Within r2SCAN+rVV10, the band of the antisymmetric deformation of CH3 bonded to Ga (mixed with the antisymmetric deformation of CH3 bonded to Al; 2 modes per cell) at the reacting site before the step AlMe2* → AlMe* + Me* (earlier: AlMe3 monomer dissociates at its bond to Me) on bare amorphous InGaZnO4 (1.2 nm² cell) (remark: not checked against measurements; one small patch, and a learned potential made the glass) is found to have an out-of-plane IR intensity per cell of 2.6 km/mol. The band of the C-H stretch of CH3 bonded to N (the lower in wavenumber of 2 such; one mode per cell) at the reacting site after the step La-O-H* + Hf(NMe2)4 → La-O-Hf(NMe2)3* + HNMe2 (earlier: LaCp3 binds at O-H and loses Cp as CpH, then H2O replaces the grafted group's Cp with OH, releasing CpH (twice)) on hydroxylated (101) face of α-cristobalite SiO2 with 4.9 OH nm⁻² present as single silanols (1.6 nm² cell) was studied in PBEsol (remark: not checked against measurements; another conformer than in r2SCAN+rVV10; other bonds also changed, which the equation doesn't show; the product may have lower forms; rough, from few k-points), where its IR intensity per cell summed over both in-plane directions equals 92 km/mol. Within r2SCAN+rVV10, the band of the wag of H bonded to two B (mixed with the motion of the slab's own bonds; Si-B stretch of BH bonded to B and Si; the lower in wavenumber of 2 such; one mode per cell) at the reacting site after the step Si-H* + B2H6 → Si-B2H5* + H2 on (2×1)-reconstructed Si(100) surface with each dimer atom capped by a single H (1.2 nm² cell) (remark: not checked against measurements; the product may have lower forms) is found to have an out-of-plane IR intensity per cell of 2.4 km/mol. The band of the umbrella of CH3 bonded to C (2 modes per cell) at the reacting site after the step O-H* + AlEt3 → O-AlEt2* + C2H6 on hydroxylated monoclinic HfO2(-111), with 2.3 terminal OH and 2.3 bridging OH per nm² (1.3 nm² cell) was studied in r2SCAN+rVV10 (remark: not checked against measurements; the product may have lower forms), where its out-of-plane IR intensity per cell equals 0.0 km/mol. Within PBEsol, the band of the Al-O stretch of OH bonded to two Al and Hf (the higher in wavenumber of 2 such; one mode per cell) at the reacting site before the step O-H* + (O)2HfCl2* → (O)3HfCl* + HCl (earlier: HfCl4 binds at O-H and loses Cl as HCl, then the grafted group loses Cl as HCl to another O-H) on hydroxylated α-Al2O3(0001), with 15.3 bridging OH per nm² (1.4 nm² cell) (remark: not checked against measurements; less sure, as it couples to atoms that were held; rough, from few k-points) is found to have an IR intensity per cell summed over both in-plane directions of 74 km/mol. Within rev-vdW-DF2, the band of the rock of CH3 bonded to N (mixed with the antisymmetric N-C stretch of CH3 bonded to N; the 4th highest in wavenumber of 4 such; one mode per cell) at the reacting site after the step N-H* + SiMe2(NMe2)2 → N-SiMe2(NMe2)* + HNMe2 on β-Si3N4(0001) surface terminated with 6.0 NH2 and 6.0 NH per nm² (1.5 nm² cell) (remark: not checked against measurements; the product may have lower forms) is found to have an out-of-plane IR intensity per cell of 0.2 km/mol. The band of the rock of CH3 bonded to N (the highest in wavenumber of 3 such; one mode per cell) at the reacting site before the step NMe2* + H* → HNMe2 (earlier: HNMe2 dissociates at a bond to H) on bare Ru(0001) (1.0 nm² cell) was studied in r2SCAN+rVV10 (remark: not checked against measurements), where its out-of-plane IR intensity per cell equals 3.4 km/mol. Within HSE06-D3(BJ), the band of the wag of NH2 bonded to Al (mixed with the torsion of NH2 bonded to Al; 5 modes per cell) at the reacting site before the step N-H* + HfCl4 → N-HfCl3* + HCl on (10-10) surface of AlN with one NH2 group bonded to each outermost aluminum and one hydrogen atom to each outermost nitrogen (0.9 nm² cell) (remark: not checked against measurements; this method's intensities are noisy here, and weak ones by twofold or more) is found to have an out-of-plane IR intensity per cell of 0.2 km/mol.